{"compound": "amorphous oxide with a metal composition of In:Ga:Zn = 1:2:1", "system": "In atom (neighbours O at 2.02, 2.05, 2.23, 2.29, 2.33 and 2.60 Å; nearest metal Ga at 3.24 Å; 2.66 Å from the defect) at interstitial H (charge +1; as a hydroxyl; nearest metals Ga at 2.5 Å, In at 2.7 Å, Zn at 2.7 Å, In at 2.9 Å and Ga at 2.9 Å)", "method": "r2SCAN meta-GGA", "remark": "not checked against measurements; a learned potential made the glass; without the cell's charged background, about 0.2 eV higher per unit of positive charge; with the core hole its sign may differ", "In 1s XPS binding energy shift (initial-state approximation) referenced to the mean of all In sites in the defect-free film [eV]": 0.33, "initial-state In 1s core-level binding energy shift relative to the same atom in the defect-free structure [eV]": 0.31}
{"compound": "low-density amorphous InGaZnO4 (5.24 g/cm³)", "system": "In atom (bonded to 5 O; 3.44 Å from the defect) at interstitial H (charge -1; as H on metal; nearest metals Ga at 1.6 Å, Zn at 1.7 Å, In at 3.3 Å, Ga at 3.4 Å and In at 3.4 Å)", "method": "r2SCAN meta-GGA", "remark": "not checked against measurements; a learned potential made the glass; usually not the lowest form at this charge; without the cell's charged background, about 0.2 eV higher per unit of positive charge; with the core hole its sign may differ", "In 1s XPS binding energy shift (initial-state approximation) referenced to the mean of all In sites in the defect-free film [eV]": 0.54, "initial-state In 1s core-level binding energy shift relative to the same atom in the defect-free structure [eV]": 0.04}
{"compound": "amorphous oxide with a metal composition of In:Ga:Zn = 4:1:1", "system": "In atom (neighbours O at 2.02, 2.11 and 2.21 Å; H at 1.75 Å; nearest metal In at 3.19 Å; 1.75 Å from the defect) at an O vacancy holding one H (charge -1; as H on metal; the missing O was bonded to 3 In and 1 Ga; nearest metals In at 2.2 Å, In at 2.2 Å, Ga at 2.6 Å, In at 2.9 Å and In at 3.0 Å)", "method": "r2SCAN meta-GGA", "remark": "not checked against measurements; a learned potential made the glass; metals trap two of the electrons, and in HSE06 such forms are almost never as stable as charge +1; includes a lasting rearrangement of the glass; without the cell's charged background, about 0.2 eV higher per unit of positive charge; with the core hole its sign may differ", "In 1s XPS binding energy shift (initial-state approximation) referenced to the mean of all In sites in the defect-free film [eV]": 0.48, "initial-state In 1s core-level binding energy shift relative to the same atom in the defect-free structure [eV]": 0.10}
{"compound": "amorphous oxide with a metal composition of In:Ga:Zn = 5:1:3", "system": "In atom (bonded to 5 O; to 6 O without the defect; 2.24 Å from the defect) at an O vacancy (charge 0; the missing O was bonded to 3 In and 1 Zn; nearest metals Zn at 1.6 Å, In at 2.0 Å, In at 2.2 Å, In at 2.4 Å and In at 3.6 Å)", "method": "r2SCAN meta-GGA", "remark": "not checked against measurements; a learned potential made the glass; it may ionize in a larger cell; with the core hole its sign may differ", "In 1s XPS binding energy shift (initial-state approximation) referenced to the mean of all In sites in the defect-free film [eV]": 0.35, "initial-state In 1s core-level binding energy shift relative to the same atom in the defect-free structure [eV]": 0.36}
{"compound": "amorphous oxide with a metal composition of In:Ga:Zn = 1:1:2", "system": "In atom (with a share of the trapped electrons; neighbours O at 2.10, 2.10, 2.19 and 2.21 Å; nearest metal In at 2.78 Å; 2.6 Å from the defect) at an O vacancy holding one H (charge -1; as H on metal; the missing O was bonded to 3 In and 1 Zn; nearest metals Zn at 1.9 Å, In at 2.2 Å, In at 2.6 Å, In at 3.1 Å and Zn at 3.7 Å)", "method": "r2SCAN meta-GGA", "remark": "not checked against measurements; a learned potential made the glass; metals trap two of the electrons, and in HSE06 such forms are almost never as stable as charge +1; includes a lasting rearrangement of the glass; without the cell's charged background, about 0.2 eV higher per unit of positive charge; with the core hole its sign may differ", "In 1s XPS binding energy shift (initial-state approximation) referenced to the mean of all In sites in the defect-free film [eV]": 0.42, "initial-state In 1s core-level binding energy shift relative to the same atom in the defect-free structure [eV]": 0.02}
{"compound": "amorphous In2O3", "system": "In atom (with a share of the trapped electrons; neighbours O at 2.09, 2.14, 2.14 and 2.47 Å; nearest metal In at 3.04 Å; 4.18 Å from the defect) at interstitial H (charge -1; as a hydroxyl; nearest metals In at 2.3 Å, In at 2.6 Å, In at 2.7 Å, In at 2.8 Å and In at 3.0 Å)", "method": "r2SCAN meta-GGA", "remark": "not checked against measurements; a learned potential made the glass; it may ionize in a larger cell; metals trap two of the electrons, and in HSE06 such forms are almost never as stable as charge +1; includes a lasting rearrangement of the glass; without the cell's charged background, about 0.2 eV higher per unit of positive charge; with the core hole its sign may differ", "In 1s XPS binding energy shift (initial-state approximation) referenced to the mean of all In sites in the defect-free film [eV]": 0.27, "initial-state In 1s core-level binding energy shift relative to the same atom in the defect-free structure [eV]": 0.21}
{"compound": "amorphous In-Ga-Zn oxide (In:Ga:Zn = 2:1:2)", "system": "In atom (with a share of the trapped electrons; neighbours O at 2.08, 2.12, 2.25 and 2.31 Å; nearest metal In at 2.93 Å; 2.76 Å from the defect) at interstitial H (charge -1; as a hydroxyl; nearest metals Zn at 2.4 Å, Ga at 2.5 Å, Ga at 2.6 Å, In at 2.8 Å and Ga at 2.8 Å)", "method": "r2SCAN meta-GGA", "remark": "not checked against measurements; a learned potential made the glass; the structure isn't a minimum in HSE06; it may ionize in a larger cell; metals trap two of the electrons, and in HSE06 such forms are almost never as stable as charge +1; includes a lasting rearrangement of the glass; without the cell's charged background, about 0.2 eV higher per unit of positive charge; with the core hole its sign may differ", "In 1s XPS binding energy shift (initial-state approximation) referenced to the mean of all In sites in the defect-free film [eV]": 0.17, "initial-state In 1s core-level binding energy shift relative to the same atom in the defect-free structure [eV]": 0.20}
{"compound": "amorphous oxide with a metal composition of In:Ga:Zn = 3:1:2", "system": "In atom (bonded to 5 O and 1 H; to 6 O without the defect; 1.90 Å from the defect) at interstitial H (charge -1; as H on metal; nearest metals Ga at 1.7 Å, In at 1.9 Å, Zn at 2.2 Å, Ga at 3.0 Å and In at 3.4 Å)", "method": "r2SCAN meta-GGA", "remark": "not checked against measurements; a learned potential made the glass; the structure isn't a minimum in HSE06; usually not the lowest form at this charge; without the cell's charged background, about 0.2 eV higher per unit of positive charge; with the core hole its sign may differ", "In 1s XPS binding energy shift (initial-state approximation) referenced to the mean of all In sites in the defect-free film [eV]": -0.12, "initial-state In 1s core-level binding energy shift relative to the same atom in the defect-free structure [eV]": 0.11}
{"compound": "indium zinc oxide (amorphous, 1 In per 5 Zn)", "system": "In atom (bonded to 5 O; 2.60 Å from the defect) at interstitial H (charge -1; as a hydroxyl; nearest metals Zn at 2.4 Å, Zn at 2.5 Å, In at 2.6 Å, Zn at 2.7 Å and In at 2.9 Å)", "method": "r2SCAN meta-GGA", "remark": "not checked against measurements; a learned potential made the glass; it may ionize in a larger cell; metals trap two of the electrons, and in HSE06 such forms are almost never as stable as charge +1; without the cell's charged background, about 0.2 eV higher per unit of positive charge; with the core hole its sign may differ", "In 1s XPS binding energy shift (initial-state approximation) referenced to the mean of all In sites in the defect-free film [eV]": -0.04, "initial-state In 1s core-level binding energy shift relative to the same atom in the defect-free structure [eV]": -0.18}
{"compound": "indium gallium oxide (amorphous, 1 In per 1 Ga)", "system": "In atom (bonded to 6 O; 3.28 Å from the defect) at interstitial H (charge -1; as a hydroxyl; nearest metals In at 2.4 Å, Ga at 2.5 Å, In at 2.5 Å, In at 2.7 Å and Ga at 3.0 Å)", "method": "r2SCAN meta-GGA", "remark": "not checked against measurements; a learned potential made the glass; metals trap two of the electrons, and in HSE06 such forms are almost never as stable as charge +1; includes a lasting rearrangement of the glass; without the cell's charged background, about 0.2 eV higher per unit of positive charge; with the core hole its sign may differ", "In 1s XPS binding energy shift (initial-state approximation) referenced to the mean of all In sites in the defect-free film [eV]": -0.30, "initial-state In 1s core-level binding energy shift relative to the same atom in the defect-free structure [eV]": -0.25}
{"compound": "amorphous oxide with a metal composition of In:Ga:Zn = 3:1:1", "system": "In atom (bonded to 5 O; 3.37 Å from the defect) at an O vacancy holding one H (charge -1; as H on metal; the missing O was bonded to 2 In and 1 Zn; nearest metals Ga at 1.1 Å, Zn at 1.8 Å, Zn at 2.0 Å, In at 3.3 Å and Zn at 3.4 Å)", "method": "r2SCAN meta-GGA", "remark": "not checked against measurements; a learned potential made the glass; it may ionize in a larger cell; metals trap two of the electrons, and in HSE06 such forms are almost never as stable as charge +1; without the cell's charged background, about 0.2 eV higher per unit of positive charge; with the core hole its sign may differ", "In 1s XPS binding energy shift (initial-state approximation) referenced to the mean of all In sites in the defect-free film [eV]": 0.10, "initial-state In 1s core-level binding energy shift relative to the same atom in the defect-free structure [eV]": -0.02}
{"compound": "amorphous oxide with a metal composition of In:Ga:Zn = 3:2:1", "system": "In atom (bonded to 6 O; 3.80 Å from the defect) at an O vacancy holding one H (charge -1; as H on metal; the missing O was bonded to 3 In and 1 Ga; nearest metals Ga at 1.6 Å, In at 1.7 Å, In at 2.3 Å, In at 2.5 Å and Ga at 3.7 Å)", "method": "r2SCAN meta-GGA", "remark": "not checked against measurements; a learned potential made the glass; it may ionize in a larger cell; metals trap two of the electrons, and in HSE06 such forms are almost never as stable as charge +1; without the cell's charged background, about 0.2 eV higher per unit of positive charge; with the core hole its sign may differ", "In 1s XPS binding energy shift (initial-state approximation) referenced to the mean of all In sites in the defect-free film [eV]": -0.03, "initial-state In 1s core-level binding energy shift relative to the same atom in the defect-free structure [eV]": -0.05}